Simulation summary

According to HSE06, Ta_Si in a-O-Si (33.3 at.% Si, balance O) (remark: this method failed its lab check; a learned potential made the glass; HSE06 spreads holes too much in silica) has a standard deviation of the (+1/0) charge transition level above the VBM across sites of 0.17 eV and a standard deviation of the (0/-1) charge transition level above the VBM across sites of 0.34 eV.

At the HSE06 level, B_Ga in a-O-In-Ga-Zn (14.3 at.% In, 14.3 at.% Ga and 14.3 at.% Zn, balance O) (remark: this method failed its lab check; a learned potential made the glass; the carrier often lies away from the defect) shows a standard deviation of the (+1/0) charge transition level above the VBM across sites of 0.19 eV.